Calculated properties

1. Mg3N2 (P63/mmc), (0001) plane strained biaxially by +3%: r²SCAN energy relative to the unstrained structure 18.95 meV atom⁻¹, mean in-plane stress (negative in compression) 7.763 GPa
2. Zn3HgW2O8 (P1), +2.4% uniaxial strain along [001]: r²SCAN energy relative to the unstrained structure 1.258 meV atom⁻¹, σ_uniaxial (tensile > 0) 1.173 GPa
3. Ti2Ru3Al (P4/mmm), +3.6% (001) biaxial strain, out-of-plane dimension fixed: AM05 energy relative to the unstrained structure 54.12 meV atom⁻¹, mean in-plane stress (negative in compression) 16.60 GPa
4. K2NiF4-type Ca2SiO4 (I4/mmm), +2% (100) biaxial strain, out-of-plane dimension fixed: r²SCAN energy relative to the unstrained structure 10.25 meV atom⁻¹, mean in-plane stress (negative in compression) 7.333 GPa